DFT results

We ran HSE06 on a mercury atom occupying a silicon lattice site in beta-N₄Si₃ in P6₃/m (charge -3, spin 1/2, about Cs symmetry, nucleus: N with 3 Si at 1.74 to 1.79 Å, 2.61 Å from the atom with the most spin) (remark: this charge is never the stable one) and found that its local p-channel spin population (PAW-sphere projection) is 0.054 electrons.
When an In atom (bonded to 5 O; 3.38 Å from the defect) at interstitial H (charge -1; as a hydroxyl; nearest metals In at 2.6 Å, In at 2.6 Å, In at 2.8 Å, In at 2.9 Å and Zn at 2.9 Å) in a-In–Ga–Zn–O with cation ratio In:Ga:Zn = 10:1:1 is calculated with HSE06 on r²SCAN geometries (remark: such values missed their lab check, which had only other elements; a learned potential made the glass; metals trap two of the electrons, and in HSE06 such forms are almost never as stable as charge +1; includes a lasting rearrangement of the glass), the ¹¹⁵In NQCC (C_Q) is -144 MHz.
We ran r²SCAN+rVV10 on a surface Hf atom (bonded to 4 F and 4 O; 2.2 Å below the adsorbate-free surface's top heavy atom; one of 2 alike) beside intact adsorbed benzotriazole on fluorinated monoclinic HfO2(-111), with 18.3 F per nm² (coverage 0.76 per nm²) (remark: the surface is metastable, as it has a lower form; a bond of the surface opens) and found that its shortest Hf–F bond is 1.91 Å, its max. Hf-F bond distance is 2.26 Å, its shortest Hf–O bond is 2.10 Å and its max. Hf-O bond distance is 2.30 Å.
When vacant O site in amorphous In–Ta oxide (In:Ta = 5:1) (Fermi energy at E_C, chemical potential set by ½O₂) is calculated with DD-PBE0 (remark: a learned potential made the glass; not checked against measurements; single trapped electrons weren't searched, and may be lower in hybrids), the site-to-site variation (standard deviation) of ΔH_f for the defect with charge +2 is 0.82 eV.
We ran r²SCAN+rVV10//rev-vdW-DF2 on N₂ on EtCp-precovered Mo(110) (2.3 EtCp/nm²) (surface cell area 1.75 nm²) (remark: the same calculation in rev-vdW-DF2 missed its lab check on clean surfaces) and found that its adsorption energy ΔE_ads (exothermic negative) is -1.59 eV.
We ran HSE06 on r²SCAN geometries on an H on metal at interstitial H (charge -1) in amorphous oxide of In and Zn in the atomic ratio 1:2 (remark: such values missed their lab check, which had only other elements; a learned potential made the glass; some sites may ionize in a larger cell; some sites aren't minima in HSE06; some sites include a lasting rearrangement of the glass; most sites probably have a lower form) and found that its magnitude of the ²H NQCC C_Q, 28-site average is 0.054 MHz, its lowest absolute value of C_Q(²H) across 28 sites is 0.030 MHz, its ²H nuclear quadrupole coupling constant C_Q (absolute value, maximum over 28 sites) is 0.102 MHz, its variability (1 SD) in the magnitude of the ²H QCC (C_Q) across 28 sites is 0.018 MHz, its ⟨abs(C_Q)⟩ of ²H over 3 sites bonded to 2 In and 1 Zn is 0.036 MHz and its ⟨abs(C_Q)⟩ of ²H over 10 sites bonded to 1 In and 1 Zn is 0.064 MHz.
We ran HSE06 on r²SCAN geometries on an O atom (bonded to 2 In and 1 Ga; 2.51 Å from the defect) at an O vacancy holding two H (charge +2; as one H on metal and a hydroxyl; the missing O was bonded to 1 In and 2 Ga; nearest metals Ga at 1.9 Å, In at 2.2 Å, Ga at 2.5 Å, Ga at 2.8 Å and Ga at 3.6 Å) in amorphous oxide of In and Ga in the atomic ratio 1:2 (remark: such values missed their lab check; a learned potential made the glass) and found that its C_Q (e²qQ/h) of ¹⁷O is -3.80 MHz.
When an In atom (bonded to 6 O; to 5 O without the defect; 2.52 Å from the defect) at interstitial H (charge +1; as a hydroxyl; nearest metals Ga at 2.5 Å, In at 2.5 Å, Ga at 2.7 Å, In at 2.7 Å and Ga at 3.0 Å) in amorphous In-Ga oxide (In:Ga = 3:1) is calculated with LAK on r²SCAN geometries (remark: such values missed their lab check, which had only other elements; a learned potential made the glass; includes a lasting rearrangement of the glass), the ¹¹⁵In NQCC (C_Q) is 302 MHz.
When a tetragonal KNbO₃(001) film (space group P4mm) between two short-circuited NbO₂-terminated SrNbO₃(001) electrodes (17 cation planes thick, ending in KO, cubic perovskite SrNbO3 strained to fit the film, started as one domain, polarity named as it started) is calculated with LDA on r²SCAN+rVV10 geometries (remark: not checked against measurements; the film split into two opposed domains, so its polarization and field are only means; sensitive to the k-mesh; carriers spilled into the film in r2SCAN+rVV10, so barriers and fields reflect a pinned band edge, not the interface; rough, as the potential in the film isn't linear), the out-of-plane electric field E_z inside the film (negative if antiparallel to P) is 0.0 MV/cm.
When the manganese-containing Σ = 7 (321)[1̄11] symmetrical tilt boundary in face-centred cubic Cu (replacing Cu, 4.18 solute atoms per nm²) is calculated with r²SCAN + Landauer transport (remark: this method missed its lab check on pure metals' clean boundaries; the solute changed the boundary's structure; the functionals differ widely on the added resistance; what a magnetic solute adds depends strongly on the functional; may not be converged), the solute-induced increase in specific grain boundary resistance is 0.049 fΩ m², the AR is 0.206 fΩ m², the average probability of electron reflection is 19.1 % and the Landauer–Büttiker conductance per unit area is 0.9261 ×10¹⁵ S/m².
We ran r²SCAN+rVV10 on tetragonal HfO₂:La,Ta (P42/nmc, 6.25% La and 6.25% Ta relative to all cations) (ε_xx = ε_yy = -2% referred to the polar phase's (001) plane, this phase's own lowest-energy orientation, one SQS realization, Hf₂₈La₂Ta₂O₆₄) (remark: not checked against measurements; the tetragonal cell is distorted, and is tetragonal only on average) and found that its theoretical band-gap energy (counting any defect levels) is 4.40 eV.
We ran r²SCAN on an O atom (bonded to 1 In, 1 Ga and 1 Zn; 3.20 Å from the defect) at interstitial H (charge +1; as a hydroxyl; nearest metals Ga at 2.3 Å, Zn at 2.5 Å, Ga at 2.7 Å, In at 2.7 Å and Ga at 3.0 Å) in a-In–Ga–Zn–O with cation ratio In:Ga:Zn = 3:2:1 (remark: such values missed their lab check; a learned potential made the glass) and found that its C_Q (e²qQ/h) of ¹⁷O is 4.94 MHz and its η_Q is 0.65.
We ran HSE06 on a strontium atom occupying an aluminum lattice site in w-AlN (total magnetic moment 3 μB for q = +2 and 2 μB for q = +1, metastable configuration at q = +1) (remark: the spin is unsure; such energies were too low in their lab check) and found that its vertical emission energy for radiative electron capture at charge state +2 is 4.73 eV and its vertical photoionisation energy for hole release from charge state +2 is 0.86 eV.
We ran r²SCAN on a boron atom occupying a gallium lattice site complexed with a magnesium atom occupying a gallium lattice site in hexagonal GaN (charge 0, C1 symmetry, local vibrational mode: the 6th highest of 9, mostly of atoms other than the defect's B, in a phonon gap) (remark: its lab check passed, but had no case like this) and found that its harmonic wavenumber shift Δν for ¹⁵N-for-¹⁴N substitution at one nitrogen atom 1.53 Å from the defect's boron is -8.4 cm-1.
We ran HISS + transition-state theory with r²SCAN prefactors on interstitial H in a non-crystalline In-Hf-Zn mixed oxide (In:Hf:Zn = 3:1:2 by moles of metal) (average over samples) (remark: a learned potential made the glass; the activation energy is too high, to judge by measurements on In-Ga-Zn oxides) and found that its log10 of the defect diffusion coefficient in cm²/s for charge state +1 at 100 °C is -19.2, its log10 of the defect diffusion coefficient in cm²/s for charge state +1 at 200 °C is -15.5, its log10 of the defect diffusion coefficient in cm²/s for charge state +1 at 300 °C is -13.1 and its log10 of the defect diffusion coefficient in cm²/s for charge state +1 at 400 °C is -11.4.
When a tantalum substitutional in Hf in P6₃/mmc is calculated with r²SCAN, the local magnetic moment on Ta is 0 μB, the trace of the relaxation volume tensor is -4.6 Å³ and the minimum Ta-Hf distance is 3.09 Å.